{"formula": "NbS2", "case": "sheet", "xc": "GGA-PBEsol", "density of states N(E) averaged over approximately EF ± 0.2 eV [states/eV per atom]": 0.593}
{"formula": "orthorhombic NaCoF4", "sg": "Cmmm", "xc": "GGA-PBEsol", "a-axis length [Å]": 6.891, "b lattice parameter [Å]": 7.127, "lattice parameter c [Å]": 3.127, "D_calc [g/cm³]": 3.415, "⟨dNN⟩ [Å]": 1.958, "shortest F–neighbor distance in the first coordination shell [Å]": 1.827}
{"formula": "trigonal Te", "sg": "P3121", "case": "+1.6% biaxial strain in the (0001) plane", "xc": "PBE+D3(BJ)", "remark": "doubtful: the gap is so narrow that the bands may be crossed or inverted", "computed E_gap [eV]": 0.09, "experiment": "unstrained Te (P3121): band gap = 0.33 eV (0 K, direct)"}
{"formula": "Mg2HgZn3Te6", "sg": "P3m1", "xc": "GGA-PBEsol", "mean atomic volume [Å3/atom]": 30.8}